Calculated properties

[DFT (PBE)] CoV2P2 (#58): formation energy = -0.53 eV per atom
[DFT (PBE)] TiSi3O8 (#25): formation energy = -2.62 eV per atom
[MACE-MPA-0+D3(BJ) (machine-learned potential)] ordered Ga0.375Al0.625As (#156), ordered P3m1 structure with 12% unlike-atom pairs: formation energy = -0.38 eV per atom
[vdW-DF] ordered Sn0.25Ge0.25Si0.5N (#82): formation energy = -0.31 eV per atom
[MACE-MPA-0 (machine-learned potential)] ZnPbSSe (#25): formation energy = -0.50 eV per atom
[PET-OMat-S (machine-learned potential)] Ta3Hf4TiSi8 (Pmm2): formation energy = -0.37 eV per atom
[WC] GaBP2 (#160) (remark: doubtful: it includes the strain energy of another functional's geometry): formation energy = -0.16 eV per atom
[DFT (PBE)] W2S3Se (Pm) (remark: doubtful: it includes the strain energy of another functional's geometry): formation energy = -0.77 eV per atom
[PW91] FeMn (#221) (remark: doubtful: it includes the strain energy of another functional's geometry): formation energy = 0.15 eV per atom
[rSCAN] TaNbC2 (P-6) (remark: doubtful: it includes the strain energy of another functional's geometry): formation energy = -0.21 eV per atom
[PET-OMAD-S (machine-learned potential)] CaLa2Zr (P-3m1): formation energy = 0.16 eV per atom
[PBE+D2] SiC (P-6m2) (remark: doubtful: it includes the strain energy of another functional's geometry): formation energy = 0.99 eV per atom [experiment: SiC (phase not stated): formation enthalpy = -65.3 kJ/mol (298 K, marked uncertain)]
[PET-OMAD-S (machine-learned potential)] δ-gallium selenide (#186) (remark: doubtful: it includes the strain energy of another functional's geometry): formation energy = -0.55 eV per atom [experiment: GaSe (phase not stated): formation enthalpy = -161.2 kJ/mol]
[PET-OMat-S (machine-learned potential)] Cd2SbCl (#166): formation energy = -0.34 eV per atom
[DFT (PBE)] CuTa (#129): formation energy = 0.14 eV per atom
[PET-OMAD-S (machine-learned potential)] PtTiSSe3 (#156) (remark: doubtful: it includes the strain energy of another functional's geometry): formation energy = -0.81 eV per atom
[LAK] MoTiSnS6 (#8) (remark: doubtful: it includes the strain energy of another functional's geometry): formation energy = -0.81 eV per atom
[rev-vdW-DF2] MnSbTe3 (C2/m): formation energy = -0.05 eV per atom
[r2SCAN+rVV10] PbBi2S2Te2 (R3m) (remark: doubtful: it includes the strain energy of another functional's geometry): formation energy = -0.10 eV per atom
[PET-MAD-S 1.6 (machine-learned potential)] ordered AuCl0.5I0.5 (#156): formation energy = 0.04 eV per atom
[SevenNet-0 (machine-learned potential)] MgZnO2 (R-3m): formation energy = -2.04 eV per atom
[PET-MAD-S 1.6 (machine-learned potential)] InSc2N3 (#164): formation energy = -1.46 eV per atom
[MACE-MPA-0 (machine-learned potential)] defect chalcopyrite cadmium gallium selenide (#82): formation energy = -0.64 eV per atom
[r2SCAN+rVV10] Zr2Ta (P3m1): formation energy = 0.16 eV per atom